Calculated properties

Crystal; Symmetry; Method; Result
Y16Sc3Al5O36; P1; DFT-PBEsol; "average high-frequency dielectric constant 3.892; orientationally averaged refractive index in the long-wavelength limit 1.973"
CaGa2SnO6; R-3; DFT-PBEsol; "average high-frequency dielectric constant 3.623; orientationally averaged refractive index in the long-wavelength limit 1.903; birefringence n∥ − n⊥ relative to the optic axis -0.214"